DFT results

With DFT (r2SCAN), we obtain for the (100) surface of Co$_{19}$Si$_{8}$B$_{4}$ in C2, No. 5 a vacuum work function of 4.8 eV.
Calculations on the (110) surface of Mg$_{2}$PdCd$_{2}$ in I4/mmm, No. 139 with DFT (r2SCAN) yield a vacuum work function of 4.1 eV.
With DFT (r2SCAN), we obtain for the (11$\bar{2}$2) surface of LaMgNi$_{8}$B$_{2}$ in P6/mmm, No. 191 (no spin) a vacuum work function of 4.1 eV.
Calculations on the (101) surface of YMg$_{10}$Ag$_{2}$ in Fmmm, No. 69 with DFT (r2SCAN) yield a vacuum work function of 3.5 eV.
With DFT (r2SCAN), we obtain for the (0001) surface of vanadium monoboride in R$\bar{3}$m, No. 166 a vacuum work function of 4.8 eV.
With DFT (r2SCAN), we obtain for the (10$\bar{1}$2) surface of Ti$_{3}$Nb$_{2}$Ge$_{3}$ in P6$_{3}$/mcm, No. 193 a vacuum work function of 4.2 eV.
Calculations on the (111) surface of B33 ZrNi in Cmcm, No. 63 (no spin) with r2SCAN+rVV10 yield a vacuum work function of 3.9 eV.
With DFT (r2SCAN), we obtain for the (001) surface of molybdenum monoboride in I4$_{1}$/amd, No. 141 a vacuum work function of 4.6 eV.
Calculations on the (02$\bar{2}$1) surface of Ir$_{2}$GaGe$_{2}$ in P$\bar{3}$m1, No. 164 with DFT (r2SCAN) yield a vacuum work function of 4.5 eV.
Calculations on the (211) surface of Pt8Te in I4/mmm with DFT (r2SCAN) yield a vacuum work function of 5.1 eV.
Calculations on the (131) surface of NaSn$_{2}$Se$_{3}$ in C2/m, No. 12 with r2SCAN+rVV10 yield a vacuum work function of 4.6 eV.
With DFT (r2SCAN), we obtain for the (100) surface of Zr$_{4}$ZnSi in P4/mcc, No. 124 a vacuum work function of 3.7 eV.
With DFT (LDA), we obtain for the (114) surface of Ni$_{3}$Pt$_{4}$Ga in I4/mmm, No. 139 a vacuum work function of 5.6 eV.
With DFT (r2SCAN), we obtain for the (001) surface of Ce$_{2}$Ni$_{2}$Zn in Immm, No. 71 a vacuum work function of 2.3 eV.
With DFT (r2SCAN), we obtain for the (110) surface of NaAu$_{2}$Zn$_{9}$ in I4$_{1}$/amd, No. 141 a vacuum work function of 3.9 eV.
Calculations on the (123) surface of Y$_{5}$HfRh$_{6}$ in Immm, No. 71 with DFT (r2SCAN) yield a vacuum work function of 3.6 eV.
With DFT (PBEsol), we obtain for the (110) surface of YZrRu$_{2}$ in P4/mmm, No. 123 a vacuum work function of 3.9 eV.
With DFT (r2SCAN), we obtain for the (114) surface of Nb$_{3}$B$_{4}$ in Immm, No. 71 a vacuum work function of 3.8 eV. When Nb3B4 (Immm) is measured, the work function is 3.89 eV (298 K).
With r2SCAN+rVV10, we obtain for the (0001) surface of Li$_{4}$CuAgGe$_{2}$ in R$\bar{3}$m, No. 166 a vacuum work function of 2.6 eV.
With DFT (r2SCAN), we obtain for the (130) surface of HfPtZn in Cmcm a vacuum work function of 4.2 eV.
With r2SCAN+rVV10, we obtain for the (110) surface of LiSiB in F-43m a vacuum work function of 3.6 eV.
Calculations on the (10-1) surface of Y6As5Se in C2/m with DFT (r2SCAN) yield a vacuum work function of 3.4 eV.
With DFT (r2SCAN), we obtain for the (113) surface of CaPdIn5 in P4/mmm a vacuum work function of 3.8 eV.
With DFT (r2SCAN), we obtain for the (21$\bar{3}$0) surface of HoOs$_{2}$ in P6$_{3}$/mmc, No. 194 a vacuum work function of 3.6 eV.
With DFT (r2SCAN), we obtain for the (121) surface of orthorhombic perovskite CaVO$_{3}$ a vacuum work function of 4.2 eV.
Calculations on the (112) surface of Ni3Pt4Al in I4/mmm with DFT (r2SCAN) yield a vacuum work function of 4.7 eV.
Calculations on the (011) surface of Sm$_{3}$Cu$_{6}$Sn$_{5}$ in Immm, No. 71 with DFT (r2SCAN) yield a vacuum work function of 4.1 eV.
With DFT (PBEsol), we obtain for the (100) surface of TiV$_{5}$C$_{4}$ in C2/m, No. 12 a vacuum work function of 4.4 eV.
With DFT (r2SCAN), we obtain for the (001) surface of La2TlN in Cmcm a vacuum work function of 2.6 eV.
Calculations on the (0001) surface of Ni$_{2}$Al in P$\bar{3}$m1, No. 164 (no spin) with DFT (r2SCAN) yield a vacuum work function of 4.2 eV.
With DFT (r2SCAN), we obtain for the (101) surface of NbWSi in Pnma, No. 62 a vacuum work function of 4.2 eV.
Calculations on the (010) surface of Nb$_{3}$SiTe$_{6}$ in Pnma, No. 62 with r2SCAN+D4 yield a vacuum work function of 4.9 eV.